r²SCAN predicts that UFeSi2 in Cmcm, orthorhombic has an enthalpy of formation of -0.38 eV/atom.
r²SCAN gives Ti2RuAu2 in I4/mmm, tetragonal (spin-unpolarized) an enthalpy of formation of -0.52 eV/atom.